{"formula": "KCuSn2", "sg": "Cmcm, no. 63", "xc": "r2SCAN with the coupling to phonons", "Sommerfeld constant γ from r2SCAN [mJ/(mol K²)]": 2.97}
{"formula": "Sc2InO", "sg": "P6_3/mmc, no. 194", "case": "temperature: 300, mass of: O, mass: 45.0", "xc": "Boltzmann equation in r2SCAN, with O's mass set to 45", "mean phonon Γ/ω at room temperature (r2SCAN BTE, atomic mass of one species altered) [%]": 0.68, "relative coherence contribution to the lattice thermal conductivity at room temperature (BTE, r2SCAN, one element's mass changed) [%]": 0.68, "Γ_4ph/Γ_total of heat-carrying phonons at room temperature (r2SCAN, BTE, mass of one element changed) [%]": 9.5, "κ-weighted median phonon MFP at room temperature with mass substitution on one element (Boltzmann transport, r2SCAN meta-GGA) [nm]": 19.8}
{"formula": "Ba3Cu4As4(311) surface", "sg": "C2/m, no. 12", "xc": "r2SCAN meta-GGA", "remark": "perhaps lowered by a distortion", "surface formation energy [J m⁻²]": 0.63}
{"formula": "BeAl2SiN4", "sg": "I-4, no. 82", "case": "temperature: 300", "xc": "Boltzmann equation in PET-MAD, on a structure that the potential relaxed and DFT didn't", "average lattice thermal conductivity at room temperature from the Boltzmann transport equation with a machine-learned potential [W/(m·K)]": 125.68, "highest principal lattice thermal conductivity at room temperature from the Peierls–Boltzmann equation with a machine-learned force field [W/(m·K)]": 131.71, "smallest principal value of the MLIP-based BTE lattice thermal conductivity tensor at room temperature [W/(m·K)]": 113.63, "κph anisotropy ratio (max/min, 300 K, MLFF + BTE)": 1.16, "mean phonon thermal conductivity κph at room temperature for isotopically pure material (Boltzmann transport, machine-learned force field) [W/(m·K)]": 127.00, "mean frequency-normalised phonon linewidth at room temperature from MLIP-based Boltzmann transport [%]": 0.21}
{"formula": "InTe", "sg": "Fm-3m", "xc": "derived from the Boltzmann equation for a metal (on r2SCAN's electron-phonon coupling, with PBEsol's spin-orbit correction)", "phonon-limited resistivity–density product at room temperature [μΩ cm g/cm³]": 166.6}
{"formula": "LaCoNi4(041) surface", "sg": "Cmmm, no. 65", "xc": "r2SCAN meta-GGA", "workfunction [eV]": 3.63}
{"formula": "ZnGa2GeN4", "sg": "Pmn2_1, no. 31", "xc": "r2SCAN meta-GGA", "ε∞": 5.46, "frequency of the softest optical mode at the Brillouin-zone center [cm-1]": 134, "ω_max(Γ) with LO–TO splitting [cm-1]": 792, "mean infrared-active phonon frequency [cm-1]": 513}
{"formula": "Y2MgSe4 spinel", "xc": "r2SCAN meta-GGA", "mean atomic volume [Å^3/atom]": 28.1}
{"formula": "MgGa2Te2S2", "sg": "P-3m1, no. 164", "xc": "r2SCAN+rVV10", "bulk modulus K [GPa]": 33}
{"formula": "Pb3ZnNb2O9", "sg": "Cm", "xc": "r2SCAN meta-GGA", "total magnetic moment per atom [μB/atom]": 0.00}
{"formula": "Al4SiO8", "sg": "C2/m", "xc": "Boltzmann equation in r2SCAN+rVV10", "off-diagonal share of the lattice thermal conductivity at room temperature from r2SCAN Boltzmann transport [%]": 1.98, "r2SCAN Boltzmann-transport lattice thermal conductivity anisotropy (highest/lowest direction) at room temperature": 2.41, "300 K lattice thermal conductivity (LTC) in the lowest-κ direction from r2SCAN Boltzmann transport calculations [W/(m·K)]": 17.78, "r2SCAN BTE mode-averaged phonon linewidth normalized by frequency at room temperature [%]": 0.98, "r²SCAN+rVV10 κl,avg at room temperature [W/(m·K)]": 28.9}
{"formula": "In2S", "sg": "P-3m1, no. 164", "xc": "isotropic Eliashberg theory in PBEsol", "superconducting critical temperature Tc from the isotropic Eliashberg equations [K]": 5.3}
{"formula": "TmHg5", "sg": "Cmmm, no. 65", "xc": "r2SCAN meta-GGA", "modulus of rigidity (G) [GPa]": 11, "modulus of elasticity in tension [GPa]": 32}
{"formula": "ThAsTe", "sg": "P4/nmm, no. 129", "xc": "r2SCAN+rVV10", "mean atomic volume [Å^3/atom]": 27.4}
{"formula": "CeOs2Si2", "sg": "I4/mmm", "case": "no spin", "xc": "r2SCAN meta-GGA", "ρ_calc [g/cm³]": 11.23, "E_coh [eV per atom]": 6.67, "total DOS at the Fermi energy [per eV per atom]": 0.954}
{"formula": "Y8As3S4", "sg": "C2/m, no. 12", "xc": "r2SCAN meta-GGA", "λ⟨ω²⟩ (r2SCAN) [meV²]": 117, "r2SCAN logarithmically averaged phonon energy ħω_log [meV]": 17.5}
{"formula": "Mo3Pd2N", "sg": "P4132", "xc": "r2SCAN meta-GGA", "modulus of rigidity (G) [GPa]": 131, "modulus of elasticity in tension [GPa]": 342}
{"formula": "HfZrO(100) surface", "sg": "Pmn2_1, no. 31", "xc": "r2SCAN meta-GGA", "surface formation energy [J m⁻²]": 1.92}
{"formula": "YAuGa", "sg": "Pnma, no. 62", "xc": "r2SCAN meta-GGA", "ρ_calc [g/cm³]": 9.58, "formation energy with respect to competing phases [meV/atom]": 11, "E_coh [eV per atom]": 4.37, "total DOS at the Fermi energy [per eV per atom]": 0.39}
{"formula": "TlNiAsO4", "sg": "R-3", "xc": "r2SCAN meta-GGA", "ρ_calc [g/cm³]": 6.18, "formation energy with respect to competing phases [meV/atom]": -14, "E_coh [eV per atom]": 4.28}
{"formula": "Bi2Mg4O9", "sg": "P-3c1, no. 165", "xc": "an optimally tuned hybrid (PBE-based, with a spin-orbit correction)", "calculated optimally tuned hybrid-functional separation between the lowest direct gap and the fundamental gap [eV]": 0.00}
{"formula": "CuAu-ordered CuInS2", "xc": "AMSET without the carriers' screening of phonons (r2SCAN's bands fitted to HSE06's, with spin-orbit coupling)", "μn at 600 K from AMSET [cm² V⁻¹ s⁻¹]": 206, "n-type PF_max at 600 K calculated with AMSET [μW/(cm K²)]": 6.9, "S (AMSET, ne = 10¹⁹ cm⁻³, T = 600 K) [μV K⁻¹]": -171, "zT_max (n-type, 600 K, assumed κ_lat)": 0.32, "electron mobility μe at 600 K along the second-highest-mobility axis (AMSET) [cm² V⁻¹ s⁻¹]": 200, "polar optical phonon scattering rate of electrons in the pure crystal at 600 K [per ps]": 44.2}
{"formula": "YAlCO", "sg": "P6_3mc, no. 186", "xc": "rev-vdW-DF2", "ρ_calc [g/cm³]": 4.46, "formation energy with respect to competing phases [meV/atom]": 25}
{"formula": "NiGaW2O8", "sg": "Pc, no. 7", "xc": "Boltzmann equation in r2SCAN+U", "coherence fraction κC/κL at room temperature (r2SCAN+U, BTE) [%]": 8.12, "average frequency-normalised phonon broadening at room temperature at the r2SCAN+U level [%]": 1.9}
{"formula": "CaPd2Ga", "sg": "P63/mmc", "xc": "revTPSS", "total magnetic moment per atom [μB/atom]": 0.00}
{"formula": "ScIn2S4", "sg": "R-3m", "xc": "r2SCAN+rVV10", "bulk modulus K [GPa]": 36}
{"formula": "Li4Fe3Ti3Sn2O16", "sg": "Cm, no. 8", "xc": "r2SCAN+U", "bulk modulus K [GPa]": 149}
{"formula": "Cs2AgGaF6", "sg": "Fm-3m", "xc": "HSE06+D3", "mean atomic volume [Å^3/atom]": 16.9}
{"formula": "Cu2CdGeSe2S2", "sg": "C2", "xc": "r2SCAN, of the electrons alone, at long wavelengths", "index of refraction (n)": 3.101, "birefringence Δn": 0.173}
{"formula": "InNbO4", "sg": "P2/c", "case": "(010) surface", "xc": "r2SCAN+rVV10", "IP [eV]": 7.34}
{"formula": "rock-salt HgTe", "sg": "Fm-3m", "case": "(331) surface", "xc": "r2SCAN+rVV10", "workfunction [eV]": 4.81, "lab value": "HgTe (F-43m): work function = 5.9 eV"}
{"formula": "KTi4Se8", "sg": "R-3m", "xc": "r2SCAN+rVV10", "largest local moment [μB]": 0.17, "net magnetization [T]": 0.02, "absolute spin polarisation at the Fermi level [%]": 16}